Simulation summary

[r2SCAN] sapphire (alumina), Ca-C pair (Ca_Al–C_Al), charge 0, C1 symmetry, local vibrational mode: the highest of 3, mainly a stretch of O-C (remark: its lab check passed, but had no case like this): harmonic isotope shift ν(¹³C) − ν(¹²C) for substitution of the defect C atom = -43.8 1/cm, ¹⁶O → ¹⁸O isotope shift of the harmonic frequency for an O atom 1.25 Å from the defect C atom = -21.5 1/cm
[r2SCAN] beta-silicon nitride, H-vacancy pair (Hᵢ–V_N), charge -3, Cs symmetry, local vibrational mode: the 2nd highest of 2, a bend or wag of H across its bond to Si, in a phonon gap (remark: its lab check passed, but had no case like this): Δω_harm (¹⁴N → ¹⁵N at a nearby N site) = -4.1 1/cm
[r2SCAN] 4H-silicon carbide [P6₃mc], O-C pair (Oᵢ–Cᵢ), 4H polytype, charge +2, Cs symmetry, local vibrational mode: the highest of 6 found about its light atoms, mainly a stretch of C-C (remark: further local modes may be missing): harmonic isotope shift ν(¹³C) − ν(¹²C) for substitution of the defect C atom = -39.5 1/cm, harmonic isotopic shift Δν relative to ¹²C on ¹³C labeling of a single site 1.39 Å from the C of the defect = -16.1 1/cm
[r2SCAN] GaN (gallium nitride), Si-Fe pair (Si_Ga–Fe_Ga), charge +1, C1 symmetry, local vibrational mode: the 5th highest of 7, in a phonon gap (remark: its lab check passed, but had no case like this): change in harmonic wavenumber when the defect's silicon-28 atom is replaced by silicon-30 = -5.7 1/cm
[r2SCAN] α-quartz silica [P3₂21], Zr-C pair (Zr_Si–C_Si), charge 0, C1 symmetry, local vibrational mode: the 2nd highest of 5, mainly a stretch of O-C, in a phonon gap (remark: its lab check passed, but had no case like this; the structure may be metastable in r2SCAN): harmonic isotope shift ν(¹³C) − ν(¹²C) for substitution of the defect C atom = -16.4 1/cm
[r2SCAN] monoclinic HfO2 [P21/c], interstitial N next to interstitial N, charge +2, at a 3-fold site of O, C1 symmetry, local vibrational mode: the 2nd highest of 4 (remark: its lab check passed, but had no case like this): harmonic wavenumber shift Δν for double ¹⁵N-for-¹⁴N substitution of the defect's two nitrogen atoms = -27.8 1/cm, ¹⁶O → ¹⁸O isotope shift of the harmonic frequency for an O atom 1.31 Å from the defect N atom = -19.1 1/cm
[r2SCAN] diamond cubic Si [Fd-3m], B on Si's site next to interstitial Ni, charge -1, C3v symmetry, local vibrational mode: the only one found about its light atoms (remark: further local modes may be missing): ¹¹B→¹⁰B isotope shift of the harmonic frequency for the defect's B atom = 32.5 1/cm, harmonic frequency shift on substituting ³⁰Si for ²⁸Si at a neighboring site 2.03 Å from the defect B atom = -2.2 1/cm